Calculated properties

Compound & Theory & Remark & Activation barrier from the separately adsorbed reactants [eV] \\
\hline
reaction C2H5* + O* → C2H4* + OH* on the Ru(0001) surface & r²SCAN+rVV10//rev-vdW-DF2 & the same calculation in rev-vdW-DF2 missed its lab check & 1.31 \\
reaction CH3CHC(C)O* + O* → CH2CHC(C)O* + OH* on the Mo(321) surface & RPBE//rev-vdW-DF2 & - & 1.24 \\